Tutton salt Tl2Zn(SeO4)2·6H2O by DFT-r2SCAN -> mean Bader basin volume (Tl) 31.2 Å³, mean Bader basin volume (Zn) 8.8 Å³, mean Bader basin volume (H) 1.7 Å³, mean Bader basin volume (Se) 8.7 Å³, mean Bader basin volume (O) 17.4 Å³
C8H7N3OS (P21/c) by r2SCAN+rVV10 -> mean Bader basin volume (C) 9.0 Å³, mean Bader basin volume (H) 6.6 Å³, mean Bader basin volume (O) 16.5 Å³, mean Bader basin volume (N) 13.6 Å³, mean Bader basin volume (S) 21.3 Å³
Al3GaAu4Sr2 (No. 115) by DFT-r2SCAN -> mean Bader basin volume (Sr) 18.7 Å³, mean Bader basin volume (Au) 31.9 Å³, mean Bader basin volume (Ga) 17.3 Å³, mean Bader basin volume (Al) 10.1 Å³
Cs2Rb4ZnFeO5 (Cm) by r2SCAN+U -> mean Bader basin volume (Cs) 36.3 Å³, mean Bader basin volume (Rb) 25.7 Å³, mean Bader basin volume (Zn) 15.1 Å³, mean Bader basin volume (Fe) 17.0 Å³, mean Bader basin volume (O) 18.6 Å³
Pt2RhMg3Y3 (No. 189) by DFT-r2SCAN -> mean Bader basin volume (Y) 16.3 Å³, mean Bader basin volume (Mg) 7.3 Å³, mean Bader basin volume (Rh) 42.5 Å³, mean Bader basin volume (Pt) 38.1 Å³
Pt6Pd5V (No. 65) by DFT-r2SCAN -> mean Bader basin volume (V) 9.0 Å³, mean Bader basin volume (Pd) 14.1 Å³, mean Bader basin volume (Pt) 16.5 Å³
Zr6ZnN3 (No. 11) by DFT-r2SCAN -> mean Bader basin volume (Zn) 24.4 Å³, mean Bader basin volume (Zr) 16.4 Å³, mean Bader basin volume (N) 12.4 Å³
AuSc6Sb2 (No. 189) by DFT-r2SCAN -> mean Bader basin volume (Sc) 14.1 Å³, mean Bader basin volume (Au) 40.3 Å³, mean Bader basin volume (Sb) 41.0 Å³
NpBa2K2O6 (No. 12) by r2SCAN+U -> mean Bader basin volume (K) 21.8 Å³, mean Bader basin volume (Ba) 25.8 Å³, mean Bader basin volume (Np) 14.3 Å³, mean Bader basin volume (O) 18.1 Å³
Au2Ag2Ca5 (No. 64) by DFT-r2SCAN -> mean Bader basin volume (Ca) 15.7 Å³, mean Bader basin volume (Ag) 44.0 Å³, mean Bader basin volume (Au) 39.4 Å³
RhGdNaH6 (No. 216) by DFT-r2SCAN -> mean Bader basin volume (Na) 8.2 Å³, mean Bader basin volume (Gd) 17.0 Å³, mean Bader basin volume (Rh) 16.8 Å³, mean Bader basin volume (H) 7.7 Å³
AcNaH2F6 (No. 15) by DFT-r2SCAN -> mean Bader basin volume (Na) 9.5 Å³, mean Bader basin volume (Ac) 20.3 Å³, mean Bader basin volume (H) 0.9 Å³, mean Bader basin volume (F) 15.5 Å³